1. Ga2AlP3 [C2], (100) surface, 17.3 Å film: PBEsol electron affinity 4.40 eV
2. Al1 Ru6 Ti5 (001) surface [Immm, #71], 12.9 Å film: r2SCAN density of states within about 0.2 eV of the Fermi level 0.484 states/eV per atom
3. Al1 Cr1 La3 S7 [P6$_3$, #173], neutral S$_{\mathrm{i}}$ center, 24-atom cell: r²SCANh (remark: doubtful: the cells may differ in a second way, such as a distortion that only some of them made, so their differences needn't come from the stated change) computed gap between filled and empty levels 1.390 eV
4. Co1 Sn4 (110) surface [I4$_1$/acd, #142], 6.5 Å film: HSE12 density of states within about 0.2 eV of the Fermi level 0.437 states/eV per atom
5. Cd3SnTe4 [I-42m], Sb substituting for Sn, 1 in 4: HSE06 computed gap between filled and empty levels 0.000 eV
6. N3 O2 Zr8 (100) surface [C2/m, #12], 15.6 Å film: PBEsol surface energy 1.85 J/m2
7. Hf1 In1 Pd1 [P$\bar{6}$2m, #189]: PET-OMAD-S (machine-learned potential) volume 18.6 Å³/atom
8. C1 Ge3 Si2 [P3m1, #156], neutral Ge$_{\mathrm{C}}$ center, 54-atom cell: r²SCAN+rVV10 density of states within about 0.4 eV of the Fermi level 0.094 states/eV per atom
9. Hg1 I2, 2D form: r2SCAN computed widest gap near the Fermi level 2.330 eV, computed gap between filled and empty levels 2.330 eV
10. Bi2 Pd5 Sr1 [Immm, #71]: MACE-MPA-0 (machine-learned potential) volume 21.9 Å³/atom
11. Au2 Ge2 La1 [I4/mmm, #139], Ni$_{\mathrm{Au}}$ center, 1 in 10: r2SCAN substitution energy -0.08 eV
12. Ba1 O9 Pb2 Zr3 [C2, #5]: PBEsol formation energy -2.83 eV/atom
13. triclinic BiTaO$_4$, Lu$_{\mathrm{Bi}}$ center (site 2 of 2), 1 in 4: r²SCAN+rVV10 substitution energy -6.30 eV
14. C5 Hf1 Ta4 [I4/m, #87], F$_{\mathrm{C}}$ center (next to 2 Hf and 4 Ta), 1 in 15: HSE06 density of states within about 0.4 eV of the Fermi level 0.275 states/eV per atom
15. La1 N2 Sm1 [P4/mmm, #123]: r2SCAN magnetic moment 1.25 μB/atom
16. Si8 Ti5 W3 [Pmm2, #25], neutral V$_{\mathrm{Si}}$ center (site 3 of 4), 32-atom cell, from the pure elements: r²SCAN+D3(BJ) formation energy 2.78 eV
17. Sc12ZrIn3 [P4/mmm]: r²SCAN+D3(BJ)-ATM density of states within about 0.4 eV of the Fermi level 1.327 states/eV per atom
18. Cd2 Se2 Te3 Zn3 (010) surface [Cm, #8], 4.3 Å film: PET-OMat-S (machine-learned potential) surface energy 0.18 J/m2
19. Al1 Cu1 Pt2 [Pmmm, #47]: r²SCAN+SOC density of states within about 0.4 eV of the Fermi level 0.241 states/eV per atom
20. C1 N2 Nb3 [R32, #155], Hf$_{\mathrm{Nb}}$ center (site 1 of 2), 1 in 24: HSE06 substitution energy -0.61 eV
21. Mn2Ge [I4/mmm], (100) surface, 8.8 Å film: PBEsol+DMFT largest lasting moment of a d shell in the paramagnet 3.879 μB, largest instantaneous moment of a d shell 3.959 μB
22. O3 Sn1 Sr1 [Imma, #74], Rh$_{\mathrm{Sn}}$ center, 25% Rh: HSE06 computed gap between filled and empty levels 1.387 eV, net spin moment of the cell 1 μB, largest spin moment on one atom 0.639 μB
23. Au2 La1 Ni1 (110) surface [Cmcm, #63], 11.5 Å film: vdW-DF3-opt2 density of states within about 0.2 eV of the Fermi level 0.561 states/eV per atom
24. Ge4 Ni1 Pt3 Ti4 [R3m, #160], neutral V$_{\mathrm{Ti}}$ center (site 3 of 4), 36-atom cell: r2SCAN computed widest gap near the Fermi level 0.389 eV, computed gap between filled and empty levels 0.000 eV
25. Mg1 S1 Se3 Zn3 (11$\bar{2}$0) surface [P3m1, #156], 7.9 Å film: HSEsol ionization potential 6.69 eV
26. Al6 Au1 Pd5 [P2/m, #10]: r2SCAN density of states within about 0.4 eV of the Fermi level 0.257 states/eV per atom
27. Co9 Fe2 In1 N3 [P$\bar{3}$m1, #164]: MACE-MPA-0 (machine-learned potential) bulk modulus 203 GPa
28. Cd2 Pb3 S5 [C2/m, #12], neutral V$_{\mathrm{S}}$ center (site 3 of 3), 30-atom cell: r2SCAN mean outward shift of the defect site's first shell of neighbours -0.121 Å, largest shift of a host atom 0.129 Å
29. YZr2N3 [P-3m1], (11-20) surface, 9.8 Å film: PET-MAD-S 1.6 (machine-learned potential) surface energy 2.64 J/m2
30. Cd2 Cu1 Ga1 S4 (010) surface [Cm, #8], 9.7 Å film: r²SCAN+D3(BJ)-ATM surface energy 0.47 J/m2
31. C1 N1 Ta1 Ti1 [R3m, #160], O$_{\mathrm{C}}$ center, 1 in 7: r2SCAN lattice constant a 3.089 Å, lattice constant c 15.18 Å, mean distance from the doped site to its 6 nearest neighbours 2.307 Å, change in volume per atom 0.082 %
32. B6 Hf1 Sc2 [P6/mmm, #191], neutral C$_{\mathrm{i}}$ center, 27-atom cell, from the pure elements: rMS-RPBEl (remark: doubtful: it includes the strain energy of another functional's geometry) formation energy 3.71 eV